[r²SCAN] Sr2O(CN2) (R-3m) (remark: without LO-TO splitting): top optical phonon = 2135 cm⁻¹